First-principles data

At the PBEsol level, Mg3HgS2Se2 [Cm] (remark: doubtful: it includes the strain energy of another functional's geometry) shows a formation energy from the elements of -1.03 eV per atom.

At the PBEsol level, ordered Cd0.5Zn0.5Te [P-4m2] shows a formation energy from the elements of -0.37 eV per atom.